DFT results

| crystal | symmetry | system | theory | atomic volume [Å^3/atom] |
|---|---|---|---|---|
| Rb2PdH6 | #225 | - | r²SCAN | 17.2 |
| MgPbP2O8 | #12 | - | PET-OMAD-S (machine-learned potential) | 12.1 |
| Ta2Pd | #69 | - | r²SCAN | 16.7 |
| MnFeInGa | #47 | -1% biaxial strain in the (010) plane | r²SCAN | 15.3 |
| Ag3As11 | Cm | -1% biaxial strain in the (001) plane | r²SCAN | 24.7 |
| La2PdCuGe2 | #187 | +0.8% uniaxial strain along [1-100] | r2SCAN+SOC | 22.7 |
| KMg3ZnPAs2 | #25 | - | PET-OMat-S+D3(BJ) (machine-learned potential) | 22.6 |
| ordered Cd0.75Zn0.25Se | #160 | at 4 GPa | r²SCAN | 25.6 |